When the reaction HCl(g) → HCl(surface, split or whole) on initially bare anatase TiO2(101), after adsorbing 5.2 HCl per nm² (1.16 nm² cell) is calculated with r2SCAN+rVV10 (remark: not checked against measurements), the coverage-averaged reaction energy, 0 → this coverage is -1.28 eV and the average ΔE of reaction over the coverage range from 3.4 per nm² to the present coverage is -1.38 eV.

When the gas-phase electron-impact dissociative ionization e + C2H5Br → CH2Br⁺ + CH3 + 2e (parent molecule: bromoethane) is calculated with CCSD(T)//ωB97X-D3(BJ), the thermodynamic energy threshold E_thr at 0 K is 12.36 eV.

We ran RPBE//r2SCAN+rVV10 on the reaction Hf(PMe3)* + 4 F* → Hf vacancy + HfF4(PMe3)(g) at a top Hf atom (originally bonded to 5 F and 1 O) on a-HfO2 surface, F surface density 6.7 nm⁻² (in-plane supercell area: 1.19 nm2) (remark: not checked against measurements; a state may be metastable; one patch of a glass that a learned potential made; the surface is metastable, as it has a lower form) and found that its energy required for desorption of the etch product is 0.98 eV.

We ran scalar-relativistic r2SCAN on an isolated Cu⁰–As⁰ atom pair (most stable electronic state found, plus sign indicates excess positive charge on the As side) and found that its dipole moment at R = 2 Å is -2.25 D.

When ZrO2 (polar orthorhombic, Pca2_1) co-doped with Y on 6.25% and Gd on 6.25% of cation sites, with charge-compensating vacancies on 3.12% of the O sublattice (stress-free, Zr28Y2Gd2O62 SQS supercell, one configuration) is calculated with HSE06 (remark: not checked against measurements; a more distorted form of the stress-free polar phase is lower), the isotropic aggregate bulk modulus, (K_V + K_R)/2 is 200 GPa and the shear modulus G (VRH) is 90 GPa.

When gaseous Ti(OiPr)2⁺ (cation of: diisopropoxotitanium) is calculated with ωB97M-V//ωB97X-D3(BJ), the ground-state multiplicity is 2.

We ran HSE06 on r2SCAN geometries on an O atom (bonded to 2 Ga and 1 Zn at 1.85 to 1.93 Å) in non-crystalline InGaZnO4 formed by cooling at 3 kelvin per picosecond (sample 7, generated by quenching, no defect introduced) (remark: such values missed their lab check; a learned potential made the glass) and found that its ¹⁷O quadrupolar coupling constant C_Q is 4.13 MHz.

When the reaction P-O + H2 → P-H + H-O of one molecule with one P-O bond in BPSG dielectric containing three boron and two phosphorus atoms per 14 silicon atoms (represented by Si28B6P4O75) (one scissile bond (1.58 Å, chosen for a low TS), attacked P center bound to 4 O, leaving-group O to 1 P and 1 Si at 122° to the scissile bond) is calculated with r2SCAN+rVV10 (remark: not checked against measurements; the glass is a bond-switching model), the pre-reactive complex energy relative to the separated reactants (free molecule and empty glass) is -0.07 eV.